First-principles data

When GdCoPbSi2 (Aem2) (at 10 GPa) is calculated with PBEsol+U, the net magnetic moment μ is 1.41 Bohr magnetons per atom.
When Au5Mo (Cmmm) is calculated with BEEF-vdW (remark: not the ground state), the formation energy per atom is 0.27 eV/atom.
When AuPd3 (Cmmm) (at 6 GPa) is calculated with optB88-vdW, the cell volume per atom is 15.5 A^3/atom.
When TiNiSi4 (F222) is calculated with HSEsol+SOC, the cell volume per atom is 12.8 A^3/atom.